Simulation summary

## CsRb3Se2 (P-4m2)
DFT (LDA) results
electron effective mass m*: 0.30 mₑ

## Cu3Y2AlO6 (C2/m)
DFT (r2SCAN) results
remark: doubtful
electron effective mass m*: 0.96 mₑ

## Na3Ag2AuF6 (C2/m)
DFT (r2SCAN) results
electron effective mass m*: 1.05 mₑ

## KRbNaInF6 (F-43m)
DFT (r2SCAN) results
electron effective mass m*: 0.58 mₑ

## K2H2SSe (Pm)
rSCAN results
electron effective mass m*: 0.39 mₑ

## HgPb2ICl3 (Cm)
DFT (r2SCAN) results
electron effective mass m*: 0.34 mₑ

## Cu2YGaS4 (I-4)
hybrid DFT (HSE06) results
electron effective mass m*: 0.30 mₑ

## CsBiS2 (R3m)
optB88-vdW results
electron effective mass m*: 0.23 mₑ

## potassium hexafluoroosmate(V) (R-3m)
DFT (LDA) results
electron effective mass m*: 3.36 mₑ

## RbY2TlSe4 (P-6m2)
TASK results
electron effective mass m*: 0.77 mₑ

## CaMgS2 (P4/mmm)
DFT (LDA) results
electron effective mass m*: 0.33 mₑ

## CdPbSeTe (P3m1)
DFT (r2SCAN) results
electron effective mass m*: 0.25 mₑ

## Rb2AuF (R-3m)
DFT-PBEsol results
electron effective mass m*: 0.43 mₑ

## CsMgBeF5 (P1)
DFT (r2SCAN) results
electron effective mass m*: 0.59 mₑ

## Rb4TlBr5 (I4)
HSE12s results
electron effective mass m*: 0.62 mₑ

## Li2BaZrO4 (I-42m)
DFT (r2SCAN) results
electron effective mass m*: 0.70 mₑ